* isolated slab with 6 metal-atom layers built from bulk P21/c ZrO2 in the (001) orientation, after adsorption of 1 H2O per 27 Å² on each of the two surfaces: one-shot HSE06 on r2SCAN+rVV10 orbitals and geometries (remark: not checked against measurements) total energy referenced to the bulk monoclinic (P21/c) crystal and isolated H2O molecules at T = 0 K 113.5 meV per cation
* free-standing (100) slab of tetragonal (P42/nmc) Hf0.5Zr0.5O2 with 8 cation layers, cations ordered in alternating Hf and Zr planes, 5 H2O added to each face of the 37 Å² surface cell, Miller indices for a 3.6 × 3.6 × 5.2 Å cell: PBEsol on r2SCAN+rVV10 geometries (remark: not checked against measurements) total energy referenced to the bulk monoclinic (P21/c) crystal and isolated H2O molecules at T = 0 K -151.7 meV per cation, parent-crystal ΔE vs. bulk monoclinic (P21/c) 106.7 meV per cation